First-principles data

* gaseous Ge(OMe)2, name: dimethoxogermanium: binary-encounter-Bethe (BEB) theory on Hartree-Fock orbitals with an ωB97M-V threshold (remark: this method missed its lab check) maximum of the total ionization cross section σ$_{ion}$(E) for electron collisions 11.6 Å²
* gaseous AlH(SH), name: hydrido(sulfanyl)aluminium: binary-encounter-Bethe (BEB) theory on Hartree-Fock orbitals with an ωB97M-V threshold (remark: this method missed its lab check) maximum of the total ionization cross section σ$_{ion}$(E) for electron collisions 8.14 Å²
* gaseous Zr(SH)2, name: bis(sulfanyl)zirconium: binary-encounter-Bethe (BEB) theory on G0W0 levels//ωB97X-D3(BJ) (remark: not checked against measurements; a ground state's spin is unsure) maximum of the total ionization cross section σ$_{ion}$(E) for electron collisions 15.0 Å², peak position of the electron-impact ionization cross section 57 eV
* gaseous BCl3(PMe3), name: trichloro(trimethylphosphine)boron: binary-encounter-Bethe (BEB) theory on Hartree-Fock orbitals with an ωB97M-V threshold (remark: this method missed its lab check) maximum of the total ionization cross section σ$_{ion}$(E) for electron collisions 22.6 Å²
* gaseous CoClBr2, name: dibromochlorocobalt: binary-encounter-Bethe (BEB) theory on G0W0 levels//ωB97X-D3(BJ) (remark: not checked against measurements) maximum of the total ionization cross section σ$_{ion}$(E) for electron collisions 14.3 Å², peak position of the electron-impact ionization cross section 72 eV
* gaseous CuH(dmap), name: (1-dimethylamino-2-propoxo)hydridocopper: binary-encounter-Bethe (BEB) theory on G0W0 levels//ωB97X-D3(BJ) (remark: not checked against measurements) maximum of the total ionization cross section σ$_{ion}$(E) for electron collisions 21.1 Å², peak position of the electron-impact ionization cross section 88 eV
* gaseous ZnCl(NEtMe), name: chloro(ethylmethylamido)zinc: binary-encounter-Bethe (BEB) theory on G0W0 levels//ωB97X-D3(BJ) (remark: this method missed its lab check) maximum of the total ionization cross section σ$_{ion}$(E) for electron collisions 17.3 Å²
* gaseous Al(vinyl), name: vinylaluminium: binary-encounter-Bethe (BEB) theory on Hartree-Fock orbitals with an ωB97M-V threshold (remark: this method missed its lab check) maximum of the total ionization cross section σ$_{ion}$(E) for electron collisions 8.90 Å²
* gaseous CuCp, name: (cyclopentadienyl)copper: binary-encounter-Bethe (BEB) theory on G0W0 levels//ωB97X-D3(BJ) (remark: not checked against measurements) maximum of the total ionization cross section σ$_{ion}$(E) for electron collisions 16.0 Å², peak position of the electron-impact ionization cross section 84 eV
* gaseous Ge2H4, name: digermene: binary-encounter-Bethe (BEB) theory on G0W0 levels//ωB97X-D3(BJ) (remark: this method missed its lab check) maximum of the total ionization cross section σ$_{ion}$(E) for electron collisions 10.1 Å²
* gaseous ZnCl(NH2), name: amidochlorozinc: binary-encounter-Bethe (BEB) theory on G0W0 levels//ωB97X-D3(BJ) (remark: this method missed its lab check) maximum of the total ionization cross section σ$_{ion}$(E) for electron collisions 8.99 Å²
* gaseous BMe2Br, name: bromodimethylborane: binary-encounter-Bethe (BEB) theory on G0W0 levels//ωB97X-D3(BJ) (remark: this method missed its lab check) maximum of the total ionization cross section σ$_{ion}$(E) for electron collisions 12.6 Å²